Simulation summary

Crystal; Symmetry; System; Functional; Result
TiPdSi; P-62m; on the lattice of TiCoSi; r2SCAN meta-GGA; "mean distance to the nearest neighbour 2.362 Å; mean distance from the Pd site to its 12 nearest neighbours 2.618 Å"
SnNa2MgSSe3; Cm, No. 8; at the lattice parameters of MgAg2SnSSe3; r2SCAN meta-GGA; "mean distance to the nearest neighbour 2.491 Å; mean distance from the Na site to its 4 nearest neighbours 2.670 Å"